Calculated properties

Task: estimate the r2SCAN+SOC result for the (100) facet of Nb-Zn-Ga compound NbZnGa in P4/nmm (t_film = 7.3 Å).
Answer: work function φ 4.50 eV

Task: estimate the HSE06 result for a (010)-oriented TiNiSi-type MnNiGe surface (t_film = 7.3 Å).
Answer: work function φ 4.62 eV

Q: What does r2SCAN+rVV10 give for an atomically thin sheet of niobium sulfide (NbS2) in R-3m (1-layer-thick film)?
A: The work function φ is 5.41 eV.

Q: What does AM05 give for the (110) facet of Co-Pt-Pd compound CoPt2Pd2 in I4/mmm (t_film = 3.8 Å)?
A: The work function φ is 5.17 eV.

Task: estimate the HSE06 result for the (11-20) facet of tin germanide (SnGe3) in R-3 (t_film = 15.5 Å).
Answer: work function φ 4.57 eV

Q: What does r2SCAN give for the (101) facet of Ba-Ca-Ga compound BaCaGa in P4/nmm (t_film = 12.9 Å)?
A: The work function φ is 2.38 eV.

Q: What does PBEsol give for the (11-20) facet of Sr-Mg-Au-Zn compound SrMgAu2Zn2 in P-3m1 (t_film = 6.7 Å)?
A: The work function φ is 3.67 eV.

Task: estimate the HISS result for the (001) facet of europium platinum germanide (EuPtGe) in P213 (t_film = 6.5 Å) (remark: doubtful: the cells may differ in a second way, such as a distortion that only some of them made, so their differences needn't come from the stated change).
Answer: work function φ 3.87 eV

Q: What does r2SCAN+SOC give for the (100) surface of BiSb3Te6 in Imm2 (6.5 Å film)?
A: The work function φ is 4.61 eV.

Task: estimate the r2SCAN result for the (100) facet of strontium ruthenium rhodium phosphide (SrRuRhP2) in I-4m2 (t_film = 3.9 Å).
Answer: work function φ 4.46 eV

Q: What does r2SCAN+SOC give for the (11-20) surface of ZrInSeS in R3m (5.4 Å film)?
A: The work function φ is 4.17 eV.

Q: What does HSE06+D3(BJ) give for an atomically thin sheet of Co2AsTe2 in P63/mmc (number of layers: 4) (remark: doubtful)?
A: The work function φ is 5.03 eV.